DFT results

m-HfO2 (P21/c) with 12.5 cat.% Ce filling consecutive cation layers one by one along the polar phase's a axis, variable-cell relaxation to zero stress, Hf28Ce4O64 supercell / LDA (remark: not checked against measurements) / calculated E_gap (counting any defect levels) 2.10 eV
gas-phase reaction Fe(dmap)2 + H2O → Fe(OH)(dmap) + Hdmap, dmap: 1-dimethylamino-2-propoxo / transition-state theory on ωB97M(2)//PBE0-D3(BJ) (remark: not checked against measurements; the saddle lies below the separated products; a ground state's spin is unsure; the reactants first form a complex; the barrier from the reactants' complex may be much higher) / log10 of the reaction frequency per molecule (s⁻¹) in 100 Pa of co-reactant at 200 °C 3.2 / log10 of the reaction frequency per molecule (s⁻¹) in 100 Pa of co-reactant at 300 °C 4.2 / log10 of the reaction frequency per molecule (s⁻¹) in 100 Pa of co-reactant at 400 °C 3.9
WOCl3 adsorbed on Si-terminated tetragonal WSi2(112) / detailed balance with unit sticking on RPBE//rev-vdW-DF2 (remark: the same calculation in rev-vdW-DF2 missed its lab check on binding energies; the surface itself rearranges; some starts fell apart, so it may be short-lived) / common logarithm of the desorption rate coefficient k_des in s⁻¹ at 200 °C 5.7 / common logarithm of the desorption rate coefficient k_des in s⁻¹ at 300 °C 8.1 / common logarithm of the desorption rate coefficient k_des in s⁻¹ at 400 °C 9.7
V_W in free-standing monolayer WSi2N4 / rev-vdW-DF2 (remark: not checked against measurements) / defect formation energy in the neutral charge state, with the W chemical potential set by bcc W 7.29 eV
bare TiN(100) vs. amorphous SiO2 (4.1 OH nm⁻²), initial uptake of trimethylindium after the inhibitor (dimethylamino)trimethylsilane (100 Pa; a full layer wherever it stays), precursor partial pressure 10 Pa / transition-state theory on r2SCAN+rVV10 (no better than guessing on published processes) (remark: this method missed its lab check on sticking probabilities; first steps on ideal surfaces, not a film's selectivity; one patch of a glass that a learned potential made; the limits are for a further step that takes 1 s or no time; the slab has a lower form; this approach missed its lab check on selectivity; uptake on SiO2 may be too high) / lower bound on log10 of the TiN(100):SiO2 uptake-rate ratio at 150 °C 9.8 / lower bound on log10 of the TiN(100):SiO2 uptake-rate ratio at 250 °C 5.7 / upper limit of the common logarithm of the ratio of the uptake rate on the (100) surface of TiN to that on SiO2 at 150 °C 14.0 / upper limit of the common logarithm of the ratio of the uptake rate on the (100) surface of TiN to that on SiO2 at 250 °C 12.6
gaseous Ir(C5Me5), name: (pentamethylcyclopentadienyl)iridium / r2SCAN-D4//ωB97X-D3(BJ) (remark: not checked against measurements; a ground state's spin is unsure) / ionisation energy (vertical) 5.78 eV / adiabatic ionization energy 5.72 eV / vertical electron affinity 0.79 eV / adiabatic electron affinity EA_ad 0.91 eV
amorphous Hf2Si2O5N2, reaction Hf-O + H2O → Hf-OH + H-O of one molecule with one Hf-O bond, at one 2.02 Å bond picked for a low transition state, with the attacked Hf bonded to 3 O and 2 N, and the leaving O to 3 Hf at angles of 122° and 133° to the bond / r2SCAN on r2SCAN+rVV10 geometries (remark: not checked against measurements; a learned potential made the glass; other bonds change too; the search is unsure in glasses with a metal) / initial-state energy (molecule next to the bond) referenced to the free gas and the bare glass -1.55 eV
beta-moly disilicide, substitutional H impurity at the Si site / HSE06 (remark: this charge state isn't settled) / nearest-neighbor H-Mo distance (charge state -3) 1.88 Å / distance of the H atom from the lattice site, charge -3 1.11 Å
free-standing (101) slab of polar orthorhombic (Pca21) HfO2 with 8 cation layers, polar direction c, surface excess of 3 O per 36 Å² on each side, as peroxo species / r2SCAN+rVV10 (remark: not checked against measurements; it may have no barrier to the lower form; only metastable; the k-mesh can miss a band edge) / ionization potential E_vac − E_VBM at the positively polarized surface 4.48 eV / VBM depth below the vacuum level of the negative polar face 7.35 eV / depth of the conduction band minimum below the vacuum level of the positive polar face 3.51 eV / electron affinity (negative polarization face) 6.38 eV / calculated E_gap (counting any surface states) 0.97 eV
pristine Ru(0001), reaction HfCl4 → HfCl3* + Cl* at a full inhibitor layer of 3-hexyne (bound by hexyne → C6H9* + ½ H2; 3.2 per nm²), 10 Pa gas pressure, 1.57 nm² cell / transition-state theory on rev-vdW-DF2//r2SCAN+rVV10 (remark: not checked against measurements; an unconfirmed saddle; with estimated vibrations) / Arrhenius activation energy Ea with the adsorbed state as initial state, T = 250 °C 1.22 eV / log10 of the surface reaction rate constant relative to the adsorbed state, k in s⁻¹, T = 250 °C 0.3 / decadic logarithm of the reverse reaction rate constant, k in s⁻¹, at 250 °C 9.0 / log10 of the site-normalised forward rate (s⁻¹) at 250 °C, reverse step neglected -9.4
bare CoSi2(111), ending in a Si-Co-Si trilayer, etch step CH3Cl(g) → CH3 (on 1 Si) + Cl (on 1 Si) (CH3Cl breaking its C-Cl bond), 1.10 nm² cell / rev-vdW-DF2//r2SCAN+rVV10 (remark: not checked against measurements; a structure isn't fully relaxed; its electronic state is in doubt) / forward activation barrier starting from the adsorbed reactant 0.90 eV / transition-state energy vs. reactants at infinite separation 0.66 eV / Ea,rev 2.39 eV / overall energy barrier (largest energy rise from any state to any later state) 0.90 eV
W3 cluster on Ti(0001), lowest-lying isomer found, unreacted with the support / RPBE (remark: the same calculation in r2SCAN+rVV10 missed its lab check; rests on an intact structure that is metastable against reacting with the surface; the slab's magnetism may be an artefact) / Eb/n relative to isolated adatoms (positive = attractive) 0.77 eV / energy to remove one atom from the cluster as an isolated adatom 1.41 eV / E_form per atom (vs. bulk metal) 1.48 eV / per-atom atomization energy of the supported cluster, to free atoms and the bare surface 6.17 eV